Calculated properties

Q: What does LDA give for Sn substituting for Hf (site 1 of 3) in Hf3SSe5 (space group P3m1) (1 in 12) (remark: doubtful: it includes the strain energy of another functional's geometry)?
A: The substitutional energy is 3.63 eV.

Task: estimate the PBE+D4 result for substitutional As on the S site in ordered In0.75Ga0.25Se0.75S0.25 (space group P3m1, No. 156) (1 in every 4 substituted) (remark: doubtful: it includes the strain energy of another functional's geometry).
Answer: substitutional energy 1.86 eV

Task: estimate the PET-MAD-S 1.6 (machine-learned potential) result for Pb substituting for Al (site 2 of 2) in Al3In (space group I4/mmm) (1 in 24).
Answer: substitutional energy 0.78 eV

Q: What does PBEsol give for W substituting for Sc in B2 ScAl (space group Pm-3m) (1 in 16)?
A: The substitutional energy is 2.09 eV.

Task: estimate the LDA result for substitutional O on the C site in TaNb2CN2 (space group C2, No. 5) (at a (100) biaxial strain of +2.4% (ordered structure's axes), site fraction 1/4).
Answer: substitutional energy -4.22 eV

Q: What does PBEsol give for substitutional Si on the Ge site (site 5 of 7) in Ge7C (space group P3m1, No. 156) (1 in every 28 substituted)?
A: The substitutional energy is -0.32 eV.

Q: What does r2SCAN+SOC give for substitutional Au on the Ag site in Pt2AgZn (space group P4/mmm, No. 123) (1 in every 8 substituted) (remark: doubtful: it includes the strain energy of another functional's geometry)?
A: The substitutional energy is 0.03 eV.

Q: What does PBE give for Sb substituting for Co in Na2CoSnO4 (space group C2/m) (1 in 4) (remark: doubtful)?
A: The substitutional energy is 0.81 eV.

Task: estimate the LDA result for substitutional Cd on the In site (next to 3 As and 1 Sb) in ordered In0.5Al0.5Sb0.5As0.5 (space group P3m1, No. 156) (1 in every 9 substituted) (remark: doubtful: it includes the strain energy of another functional's geometry).
Answer: substitutional energy 0.23 eV

Task: estimate the r2SCAN+rVV10 result for substitutional As on the Se site (next to 3 Mo) in ordered Mo0.5W0.5Se2 (space group P-6m2, No. 187) (1 in every 16 substituted) (remark: doubtful: it includes the strain energy of another functional's geometry).
Answer: substitutional energy 1.56 eV

Task: estimate the PET-OMAD-S (machine-learned potential) result for P substituting for S in a sheet of TiSTe (under +3% of biaxial strain in its plane, 1 in 12).
Answer: substitutional energy 1.64 eV

Q: What does PBE give for substitutional B on the Si site in beta-silicon carbide (1 in every 16 substituted)?
A: The substitutional energy is 2.33 eV.

Task: estimate the SCAN result for substitutional S on the N site in cubic zirconium nitride (1 in every 16 substituted) (remark: doubtful: it includes the strain energy of another functional's geometry).
Answer: substitutional energy 2.41 eV

Task: estimate the PBEsol result for Si substituting for Ge in ScTaGe2Te2 (space group P4mm) (1 in 8).
Answer: substitutional energy -0.01 eV

Task: estimate the PBE+D3(BJ) result for substitutional As on the S site in ordered WS0.5Se1.5 (space group P3m1, No. 156) (1 in every 4 substituted).
Answer: substitutional energy 1.97 eV

Task: estimate the PET-OMat-S+D3(BJ) (machine-learned potential) result for substitutional Cd on the Ga site (site 3 of 5) in Ga5AlAs4Sb2 (space group P1, No. 1) (1 in every 10 substituted).
Answer: substitutional energy 1.04 eV

Task: estimate the PET-OMat-S (machine-learned potential) result for substitutional Bi on the Ta site in TaMoS4 (space group P-6m2, No. 187) (1 in every 4 substituted) (remark: doubtful: it includes the strain energy of another functional's geometry).
Answer: substitutional energy 5.46 eV

Q: What does PBEsol give for O substituting for N (next to 1 Al, 1 In and 4 Sc) in AlSc2InN4 (space group I4/mmm) (1 in 16)?
A: The substitutional energy is -2.48 eV.

Task: estimate the PBEsol result for substitutional In on the Si site in ordered Ta3Ge0.5Si0.5 (space group Pm-3, No. 200) (1 in every 4 substituted).
Answer: substitutional energy 1.52 eV

Q: What does r2SCAN give for Cl substituting for F in CaCrF4 (space group I4/mcm) (1 in 16)?
A: The substitutional energy is 2.92 eV.

Task: estimate the PBE result for Fe substituting for Rh in B2 RhAl (space group Pm-3m) (1 in 16).
Answer: substitutional energy 1.28 eV

Q: What does PBE+D3(BJ) give for substitutional Ce on the Si site in ordered Ge1.5Si1.5N4 (space group P-6, No. 174) (1 in every 6 substituted) (remark: doubtful: it includes the strain energy of another functional's geometry)?
A: The substitutional energy is 2.19 eV.

Task: estimate the MACE-MPA-0+D3(BJ) (machine-learned potential) result for substitutional Ga on the Si site (site 1 of 2) in ordered Ge0.25Si0.75O2 (space group Cmmm, No. 65) (1 in every 6 substituted).
Answer: substitutional energy 3.83 eV

Task: estimate the PBEsol result for substitutional Bi on the Te site (6-fold site) in Sn2GeSeTe2 (space group P3m1, No. 156) (1 in every 8 substituted).
Answer: substitutional energy 0.90 eV

Q: What does PBE give for substitutional Cl on the O site in cubic antiperovskite Sr3PbO (1 in every 7 substituted)?
A: The substitutional energy is 3.04 eV.

Task: estimate the revPBE result for substitutional S on the Br site in lithium bromide (space group I4/mmm, No. 139) (+2% (001) epitaxial strain, dopant fraction 1/16) (remark: doubtful: it includes the strain energy of another functional's geometry).
Answer: substitutional energy 2.64 eV

Q: What does PBE give for substitutional Cl on the N site (next to 3 Mo and 3 Ta) in TaWMoN3 (space group P3m1, No. 156) (1 in every 12 substituted)?
A: The substitutional energy is 3.78 eV.

Q: What does PW91 give for Mn substituting for Si in Ge7Si (space group P3m1) (1 in 4) (remark: doubtful: it includes the strain energy of another functional's geometry)?
A: The substitutional energy is 1.36 eV.

Q: What does PBE give for substitutional Pb on the Hf site in ordered Hf0.2Ti0.8N (space group R-3m, No. 166) (1 in every 4 substituted)?
A: The substitutional energy is 7.81 eV.

Q: What does PW91 give for substitutional Sn on the P site (next to 3 Ga and 1 In) in InGa2P3 (space group Cm, No. 8) (-3.6% equibiaxial strain in (11-20) ∥ cubic {110}, replacing 1 in every 12) (remark: doubtful: it includes the strain energy of another functional's geometry)?
A: The substitutional energy is 1.99 eV.

Q: What does PBEsol give for substitutional Mn on the Co site in FeCoNi (space group I4mm, No. 107) (1 in every 9 substituted)?
A: The substitutional energy is 0.21 eV.

Task: estimate the PBE+D3(BJ) result for substitutional Cd on the Al site in AlB2N3 (space group I-4m2, No. 119) (1 in every 5 substituted) (remark: doubtful: it includes the strain energy of another functional's geometry).
Answer: substitutional energy 6.64 eV